compound & symmetry & case & method & remark & CBM effective mass [m_e] \\
\hline
Al$_{4}$PAs$_{2}$Sb & Pmm2, no. 25 & - & PBE+D3 & doubtful & 0.29 \\
Ag2CuBr3 & P-3m1 & - & r²SCAN+D3(BJ) & - & 0.21 \\
HfZr3O8 & I-42m & +1.5% biaxial strain in the (110) plane, other dimensions held & r2SCAN meta-GGA & - & 0.87 \\
AlGaO$_{3}$ & Cm, no. 8 & - & DFT (PBE) & - & 0.41 \\